First-principles data

Q: What does r²SCAN give for BaMg₂Sb₂(01-11) (P-3m1, No. 164)?
A: The surface energy is 0.40 J/m2.

Q: What does r²SCAN give for Rh₂FeIn(331) (Fm-3m, No. 225)?
A: The surface energy is 1.78 J/m2.

Q: What does r²SCAN give for the (011) surface of Nb5V2N8 (Cmcm)?
A: The surface energy is 2.26 J/m2.

Task: estimate the r²SCAN result for Co₉Si(001) (Imma, No. 74).
Answer: surface energy 1.82 J/m2

Task: estimate the r²SCAN result for Sc₂BiTe(20-21) (P6₃/mmc, No. 194).
Answer: surface energy 0.70 J/m2

Q: What does r²SCAN give for D03 Fe₃Ge(110)?
A: The surface energy is 1.70 J/m2.

Q: What does r²SCAN give for the (110) surface of Li3VO4 (Pmn21)?
A: The surface energy is 0.54 J/m2.

Task: estimate the r²SCAN result for Li₆Mn₂ON₂S(30-2) (Pc, No. 7) (remark: may be polar).
Answer: surface energy 1.00 J/m2

Q: What does r²SCAN give for Cs₂SbBrCl₅(102) (I4₁/amd, No. 141) (remark: perhaps lowered by a distortion)?
A: The surface energy is 0.10 J/m2.

Task: estimate the r²SCAN result for Co₅Ni(11-20) (P-3m1, No. 164).
Answer: surface energy 2.44 J/m2

Task: estimate the r²SCAN result for the (11-1) surface plane of NaTcO(AsO₄) (C2/c, No. 15).
Answer: surface energy 0.60 J/m2

Q: What does r²SCAN give for MnScZrS₄(013) (Imma, No. 74)?
A: The surface energy is 0.75 J/m2.

Task: estimate the r²SCAN result for Nb₃W₃Mn₇(01-12) (R3m, No. 160).
Answer: surface energy 2.51 J/m2

Q: What does r²SCAN give for Sr₃Ca₃Al₄Te₂O₁₈(01-13) (P321, No. 150) (remark: may be polar)?
A: The surface energy is 1.44 J/m2.

Q: What does r²SCAN give for Hf₃TaFe₈(01-12) (P3m1, No. 156)?
A: The surface energy is 2.80 J/m2.

Task: estimate the r²SCAN result for GaTi₂TaO₈(20-1) (P2/c, No. 13).
Answer: surface energy 1.29 J/m2

Task: estimate the r2SCAN+rVV10 result for the (310) surface of BaSr3Ag4Bi4 (P2/m).
Answer: surface energy 0.77 J/m2

Task: estimate the r2SCAN+U result for the (001) surface plane of MnSbO(BO₃) (Pnma, No. 62).
Answer: surface energy 0.52 J/m2

Q: What does r²SCAN give for CoNiB(001) (Pnma, No. 62)?
A: The surface energy is 2.46 J/m2.

Task: estimate the r2SCAN+rVV10 result for MgHgSe₂(101) (I-42d, No. 122).
Answer: surface energy 0.55 J/m2

Task: estimate the r²SCAN result for LiBa₃RuNb₄O₁₅(100) (Pmc2₁, No. 26).
Answer: surface energy 1.01 J/m2

Task: estimate the r²SCAN result for GeSe₂S(20-1) (Cc, No. 9).
Answer: surface energy 0.36 J/m2

Task: estimate the r²SCAN result for the (1-10) surface of Th14Hf7TiO44 (P1).
Answer: surface energy 1.34 J/m2

Task: estimate the GGA-PBEsol result for Pt₂Al₃Si(221) (Pn-3m, No. 224).
Answer: surface energy 1.50 J/m2

Task: estimate the r²SCAN result for Ba₇Tc₈O₂₄(211) (Pm-3m, No. 221).
Answer: surface energy 1.44 J/m2

Q: What does r²SCAN give for the (130) surface of RbTiTe2 (C2/c)?
A: The surface energy is 0.14 J/m2.

Task: estimate the r²SCAN result for Ni₁₂Ga₇GeAs₄(10-11) (P-6m2, No. 187) (spin-restricted).
Answer: surface energy 1.41 J/m2

Q: What does r²SCAN give for Ba₃WO₆(111) (Fm-3m, No. 225) (remark: perhaps lowered by a distortion)?
A: The surface energy is 0.51 J/m2.

Q: What does r²SCAN give for BiCoO₃(100) (Pnma, No. 62) (spin-restricted)?
A: The surface energy is 1.05 J/m2.

Q: What does r²SCAN give for Mg₂GaSbN₄(010) (Pmn2₁, No. 31)?
A: The surface energy is 1.33 J/m2.

Q: What does r²SCAN give for Mg₂CoO₄(110) (P4₁22, No. 91)?
A: The surface energy is 1.32 J/m2.

Q: What does r²SCAN give for the (001) surface of Co3Ni4Pt (Pmmm)?
A: The surface energy is 2.31 J/m2.